{"formula": "In₂GaAlP₃Sb", "sg": "Cm", "case": "biaxial ε_∥ = +1%, (001) plane", "xc": "PET-OMAD-S (machine-learned potential)", "remark": "without LO-TO splitting", "highest phonon wavenumber at q = 0 (without LO–TO splitting) [cm⁻¹]": 376}
{"formula": "Ba₂GaO₄", "sg": "I4/mmm", "xc": "SevenNet-0 (machine-learned potential)", "remark": "without LO-TO splitting", "highest phonon wavenumber at q = 0 (without LO–TO splitting) [cm⁻¹]": 449}
{"formula": "AuAl3P4", "sg": "P3m1", "xc": "SG4", "remark": "without LO-TO splitting", "highest phonon wavenumber at q = 0 (without LO–TO splitting) [cm⁻¹]": 443}
{"formula": "Mg₂Pt₆C", "sg": "Fm3̄m", "xc": "DFT (PBEsol)", "remark": "doubtful: two programs disagree under PBEsol; without LO-TO splitting", "highest phonon wavenumber at q = 0 (without LO–TO splitting) [cm⁻¹]": 571}
{"formula": "Sr₂ZrNbO₆", "sg": "Pm", "case": "at the lattice parameters of Sr₂ZrTiO₆", "xc": "DFT (PBEsol)", "remark": "without LO-TO splitting", "highest phonon wavenumber at q = 0 (without LO–TO splitting) [cm⁻¹]": 758}
{"formula": "TaNiSi", "sg": "C2/m", "xc": "SevenNet-0 (machine-learned potential)", "remark": "without LO-TO splitting", "highest phonon wavenumber at q = 0 (without LO–TO splitting) [cm⁻¹]": 425}
{"formula": "NiGaP", "sg": "F4̄3m", "xc": "DFT-LDA", "remark": "without LO-TO splitting", "highest phonon wavenumber at q = 0 (without LO–TO splitting) [cm⁻¹]": 239}
{"formula": "RbOsF₆", "sg": "R3̄m", "xc": "r2SCAN meta-GGA", "remark": "without LO-TO splitting", "highest phonon wavenumber at q = 0 (without LO–TO splitting) [cm⁻¹]": 680}
{"formula": "InGaSSe₂", "sg": "Cc", "case": "biaxial ε_∥ = -0.5%, (010) plane", "xc": "r2SCAN meta-GGA", "remark": "without LO-TO splitting", "highest phonon wavenumber at q = 0 (without LO–TO splitting) [cm⁻¹]": 381}
{"formula": "Sc₂Rh₆B", "sg": "Fm3̄m", "xc": "PET-MAD-S 1.6 (machine-learned potential)", "remark": "without LO-TO splitting", "highest phonon wavenumber at q = 0 (without LO–TO splitting) [cm⁻¹]": 611}
{"formula": "Ba2AlBiO6", "sg": "Fm-3m", "xc": "r2SCAN meta-GGA", "remark": "without LO-TO splitting", "highest phonon wavenumber at q = 0 (without LO–TO splitting) [cm⁻¹]": 685}
{"formula": "BeSnP2", "sg": "I-42d", "xc": "DFT (PBEsol)", "remark": "without LO-TO splitting", "highest phonon wavenumber at q = 0 (without LO–TO splitting) [cm⁻¹]": 593}
{"formula": "SrCaPt2Ga", "sg": "Imm2", "case": "-1% biaxial strain in the (010) plane", "xc": "DFT (PBEsol)", "remark": "without LO-TO splitting", "highest phonon wavenumber at q = 0 (without LO–TO splitting) [cm⁻¹]": 223}
{"formula": "NbNi", "sg": "P4/nmm", "xc": "r2SCAN meta-GGA", "remark": "without LO-TO splitting", "highest phonon wavenumber at q = 0 (without LO–TO splitting) [cm⁻¹]": 252}
{"formula": "BaCaPt₂O₆", "sg": "Amm2", "xc": "DFT (PBEsol)", "remark": "without LO-TO splitting", "highest phonon wavenumber at q = 0 (without LO–TO splitting) [cm⁻¹]": 660}
{"formula": "CrMn₂Si", "sg": "Fm3̄m", "xc": "r2SCAN meta-GGA", "remark": "without LO-TO splitting", "highest phonon wavenumber at q = 0 (without LO–TO splitting) [cm⁻¹]": 389}
{"formula": "Mg₃Zn₃SnO₈", "sg": "C2/m", "case": "at the lattice parameters of Mg₃Zn₃GeO₈", "xc": "r2SCAN meta-GGA", "remark": "without LO-TO splitting", "highest phonon wavenumber at q = 0 (without LO–TO splitting) [cm⁻¹]": 637}
{"formula": "3R graphite (C)", "xc": "DFT-LDA", "remark": "without LO-TO splitting", "highest phonon wavenumber at q = 0 (without LO–TO splitting) [cm⁻¹]": 1591, "experiment": "C (diamond, Fd-3m): highest zone-centre phonon = 1332 cm⁻¹ (single crystal, Raman)"}
{"formula": "K₂CaMgAs₂", "sg": "P4̄m2", "xc": "r2SCAN meta-GGA", "remark": "without LO-TO splitting", "highest phonon wavenumber at q = 0 (without LO–TO splitting) [cm⁻¹]": 260}
{"formula": "Cd₂HgSeTe₂", "sg": "C2", "xc": "r2SCAN meta-GGA", "remark": "without LO-TO splitting", "highest phonon wavenumber at q = 0 (without LO–TO splitting) [cm⁻¹]": 183}
{"formula": "CdY₃N", "sg": "Pmmm", "xc": "r2SCAN meta-GGA", "remark": "without LO-TO splitting", "highest phonon wavenumber at q = 0 (without LO–TO splitting) [cm⁻¹]": 401}
{"formula": "BaCo₂B₂", "sg": "I4/mmm", "xc": "DFT (PBEsol)", "remark": "without LO-TO splitting", "highest phonon wavenumber at q = 0 (without LO–TO splitting) [cm⁻¹]": 624}
{"formula": "In₂Al₂NSb₃", "sg": "P3m1", "xc": "DFT (PBEsol)", "remark": "without LO-TO splitting", "highest phonon wavenumber at q = 0 (without LO–TO splitting) [cm⁻¹]": 505}
{"formula": "TiRh₂In", "sg": "Fm3̄m", "xc": "r2SCAN meta-GGA", "remark": "without LO-TO splitting", "highest phonon wavenumber at q = 0 (without LO–TO splitting) [cm⁻¹]": 206}